Computed values

Compound & Symmetry & Theory & Result \\
\hline
orthorhombic ordered Sr$_{0.5}$Ca$_{0.5}$SbO$_{2}$Cl & #38 & GGA-PBEsol & lowest optical phonon at the zone centre (negative if imaginary) 87.68 cm⁻¹; mean electronic relative permittivity 4.354; long-wavelength refractive index (mean over directions) 2.087 \\
TiNbVW & F-43m & GGA-PBEsol & lowest optical phonon at the zone centre (negative if imaginary) 166.6 cm⁻¹; electron-phonon coupling constant λ 1.099; electrons' mean free path at 300 K 1.899 nm \\